First-principles data

SOGGA predicts that tetragonal AgAu5Zn2 (space group I4/mmm, no. 139) has a V/N of 15.9 A^3/atom.
HSE predicts that CaCd3F8 (space group Pm-3m) has a V/N of 13.4 A^3/atom.
HSE gives Ta3WCo2 (space group Fmm2) (+0.75% biaxial strain in the (001) plane) a V/N of 15.0 A^3/atom.
GGA-PBEsol predicts that tetragonal Y3Fe2Cd (space group P4/mmm, no. 123) has a V/N of 20.7 A^3/atom.
HISS gives TiZr2Zn3 (space group P4/mmm) a V/N of 17.3 A^3/atom.
GGA-PBEsol gives monoclinic LaZrN2I (space group P21/m, no. 11) (under 2 GPa) a V/N of 21.8 A^3/atom.
r2SCAN+SOC gives orthorhombic VGa (space group Cmcm, no. 63) (biaxial ε∥ = +0.75%, (001) plane) a V/N of 14.0 A^3/atom.
HSE gives cubic Au3AsSe4 (space group P-43m, no. 215) a V/N of 22.6 A^3/atom.